Simulation summary

r2SCAN meta-GGA run on KDyTe2 (R-3m, no. 166), (10-14) surface finished: surface energy = 0.31 J/m²
r2SCAN meta-GGA run on calcium ferrite-type MgAl2O4 (Pnma) finished: density = 3.96 g/cm³, energy above competing phases = 91 meV/atom, cohesive energy = 6.06 eV/atom [experimental value: MgAl2O4 (Fd-3m): cohesive energy = 6.101 eV per atom; MgAl2O4 (spinel, Fd-3m): density = 3.6 g/cm³ (298 K)]